Computed values

B3 zinc monoxide was studied in r2SCAN, where its net magnetic moment μ equals 0.00 Bohr magnetons per atom. Experimentally, ZnO (P63mc) has a saturation moment per atom of 0.0045 μB (298 K, defect-induced magnetism, 480 nm thick film, maximum versus thickness; bulk is diamagnetic, SQUID magnetometry).
Sb4SiS7 (P-3m1) was studied in HSE06+D3, where its volume equals 21.9 Å3/atom.
Within r²SCAN+U, MgNiSi2O6 (C2/c) is found to have a min. optical phonon freq. (Γ point) of 161 1/cm.
Within r2SCAN, MgCdZn2Se4 (I-42m) is found to have a maximum directional lattice thermal conductivity at 300 K from the Boltzmann transport equation with r2SCAN of 7.62 W m-1 K-1.
α-diplatinum silicide was studied in r2SCAN, where its current spin polarization P (majority minus minority) equals 0.00 %, its minimum plasma frequency over all directions equals 6.20 eV, its plasma frequency maximized over polarization directions equals 9.18 eV, its product of bulk resistivity and electron mean free path equals 11.0 10⁻¹⁶ Ω m², its resistivity times electron mean free path along the axis where the product is smallest equals 6.4 10⁻¹⁶ Ω m² and its resistivity–mean free path product along the least favorable axis equals 16.9 10⁻¹⁶ Ω m².
ScFe3Si2 (Pmmn) was studied in r2SCAN, where its heat of formation equals -0.44 eV per atom.
Mg2NbN3 (P21/c) was studied in HSE06, where its volume equals 10.4 Å3/atom.
Within r2SCAN, Co3Al (Fm-3m) is found to have a volume of 11.3 Å3/atom.
Sc3AuN (Imma) was studied in Ziman's formula (on r²SCAN's electron-phonon coupling, with PBEsol's spin-orbit correction), where its r2SCAN phonon-limited temperature coefficient of resistivity α at 300 K with any correction for spin-orbit coupling equals 0.377 % per K.
low-temperature Co3Sn2 was studied in r2SCAN, where its spectral width of the hyperbolic region equals 0.00 eV, its CIE 1976 a,b chroma equals 7, its CIELAB lightness equals 77.3, its color coordinate a* equals 1, its b* equals 7 and its minimum plasma energy over polarizations equals 3.37 eV.
The (110) surface of SnGe (F-43m) was studied in r2SCAN, where its surface energy per unit area equals 0.85 J/m^2.
the monoclinic zirconium oxide (11-1) surface (P21/c) was studied in r²SCAN+rVV10, where its surface energy per unit area equals 1.37 J/m^2. Experimentally, ZrO2 (monoclinic, P21/c) has a mean surface energy of 3.4 J/m² (surface enthalpy, anhydrous surface, averaged over facets, calorimetry on nanoparticles).